Computed values

Formula; Case; Functional; Remark; Result
amorphous SiO2 surface bearing 4.1 OH groups per nm²; "reaction O-H* + CoCp2 → O-Co(C5H5)* + CpH (CoCp2 = bis(cyclopentadienyl)cobalt) at a full inhibitor layer of (dimethylamino)trimethylsilane (bound by SiMe3(NMe2) + H* → SiC3H9* + C2H7N; 2.8 per nm²), less one molecule per cell,, supercell area 1.45 nm², p_gas = 10 Pa"; transition-state theory on r²SCAN+rVV10; "not checked against measurements; one patch of a glass that a learned potential made; the slab has a lower form; with estimated vibrations"; "Arrhenius activation energy for reaction from the adsorbed state (250 °C) 1.42 eV; base-10 logarithm of the Arrhenius A factor for reaction from the adsorbed precursor state in s⁻¹ at 250 °C 10.8; log10 of the forward rate constant from the adsorbed state (s⁻¹) at 250 °C -2.9; log10 k_r (reverse reaction, k_r in s⁻¹) at 250 °C 7.1; Arrhenius activation energy of the gaseous product's desorption step, 250 °C 0.91 eV; log10 of the pre-exponential of the product desorption step in s⁻¹ at 250 °C 18.7"
bare TiN(100); "reaction RuO4 → RuO3* + O* at a full inhibitor layer of ethanethiol (bound by EtSH → C2H5S* + ½ H2; 5.0 per nm²), less one molecule per cell,, 1.78 nm² cell, gas at 10 Pa"; transition-state theory on optB88-vdW//r²SCAN+rVV10; "not checked against measurements; its electronic state is in doubt; other bonds change too; the inhibitors move aside, over an unknown barrier; with estimated vibrations"; "Arrhenius activation energy for reaction from the adsorbed state (250 °C) 1.15 eV; log10 of the forward rate constant from the adsorbed state (s⁻¹) at 250 °C 2.1; log10 k_r (reverse reaction, k_r in s⁻¹) at 250 °C 10.1; log10 of the site-normalized forward reaction rate in s⁻¹ at 250 °C, treating the reaction as irreversible 2.1"
clean (111) surface of copper; "reaction Hf(NMe2)4 → C8H23HfN4* + H* (by C-H scission; Hf(NMe2)4 = tetrakis(dimethylamido)hafnium) at a full inhibitor layer of (dimethylamino)dimethyl(octyl)silane (bound by SiMe2(nOct)(NMe2) → SiC12H28N* + ½ H2; 1.3 per nm²), supercell area 1.48 nm², p_gas = 10 Pa"; transition-state theory on rev-vdW-DF2//r²SCAN+rVV10; "not checked against measurements; an unconfirmed saddle; the inhibitors move aside, over an unknown barrier; with estimated vibrations"; "Arrhenius activation energy for reaction from the adsorbed state (250 °C) 1.32 eV; log10 of the forward rate constant from the adsorbed state (s⁻¹) at 250 °C -2.8; lg of the reactive collision probability at the surface at 250 °C -17.6"
bare Mo(110); "reaction MoOCl4 → MoOCl4* (between the inhibitors) at a full inhibitor layer of butanal (bound by butanal → C4H7O* + ½ H2; 5.9 per nm²), less one molecule per cell,, 1.54 nm² cell, gas at 10 Pa"; transition-state theory on rev-vdW-DF2//r²SCAN+rVV10; "not checked against measurements; from a constrained structure, not a true saddle; the adsorbed precursor is ionized, so this holds only at about one per cell; the top may be a constrained point on the way into the layer; with estimated vibrations"; "Arrhenius activation energy for reaction from the adsorbed state (400 °C) 0.84 eV; log10 of the forward rate constant from the adsorbed state (s⁻¹) at 400 °C 6.3; log10 of the site-normalized forward reaction rate in s⁻¹ at 400 °C, treating the reaction as irreversible 4.0"
amorphous Al2O3 surface bearing 7.2 OH groups per nm²; reaction O-H* + SiH3Me → O-SiH2Me* + H2 (SiH3Me = methylsilane), supercell area 1.11 nm², p_gas = 10 Pa; transition-state theory on rev-vdW-DF2//r²SCAN+rVV10; "this method missed its lab check on sticking probabilities; a higher saddle may lie on the way; includes a surface proton's move; one patch of a glass that a learned potential made; other bonds change too; the slab has a lower form"; "Arrhenius activation energy for reaction from the adsorbed state (250 °C) 0.67 eV; log10 of the forward rate constant from the adsorbed state (s⁻¹) at 250 °C 4.0"
a-Si3N4 with 4.3 NH2/nm² and 4.3 NH/nm²; "reaction N-H* + MoCl5 → N-MoCl4* + HCl at a full inhibitor layer of HCOOH (bound by HCOOH + NH2* → CHO2* + NH3; 4.3 per nm²), less one molecule per cell,, supercell area 1.16 nm², p_gas = 10 Pa"; transition-state theory on rev-vdW-DF2//r²SCAN+rVV10; "not checked against measurements; its edge-sharing tetrahedra may be unusually reactive; one patch of a glass that a learned potential made; the slab has a lower form; with estimated vibrations"; "Arrhenius activation energy for reaction from the adsorbed state (400 °C) 1.30 eV; log10 of the forward rate constant from the adsorbed state (s⁻¹) at 400 °C 3.5; log10 k_r (reverse reaction, k_r in s⁻¹) at 400 °C 5.1; lg of the reactive collision probability at the surface at 400 °C -5.7"
clean (0001) surface of ruthenium; "reaction Hf(OtBu)4 → C16H35HfO4* + H* (by C-H scission; Hf(OtBu)4 = tetrakis(tert-butoxo)hafnium) at a full inhibitor layer of ethanol (bound by EtOH → C2H5O* + ½ H2; 5.7 per nm²), supercell area 1.57 nm², p_gas = 10 Pa"; transition-state theory on optB88-vdW//r²SCAN+rVV10; "not checked against measurements; the inhibitors move aside, over an unknown barrier; with estimated vibrations"; "Arrhenius activation energy for reaction from the adsorbed state (250 °C) 1.84 eV; log10 of the forward rate constant from the adsorbed state (s⁻¹) at 250 °C -6.3; log10 k_r (reverse reaction, k_r in s⁻¹) at 250 °C 10.3; lg of the reactive collision probability at the surface at 250 °C -17.2"
clean (110) surface of tungsten; "reaction Mo(CO)6 → Mo(CO)5* + CO* at a full inhibitor layer of 1-hexyne (bound by BuCCH → C6H9* + ½ H2; 5.4 per nm²), supercell area 1.48 nm², p_gas = 10 Pa"; transition-state theory on r²SCAN+rVV10; "not checked against measurements; from a constrained structure, not a true saddle; with estimated vibrations"; "Arrhenius activation energy for reaction from the adsorbed state (250 °C) 4.46 eV; base-10 logarithm of the Arrhenius A factor for reaction from the adsorbed precursor state in s⁻¹ at 250 °C 10.0; log10 of the forward rate constant from the adsorbed state (s⁻¹) at 250 °C -33.0; lg of the reactive collision probability at the surface at 250 °C -46.1"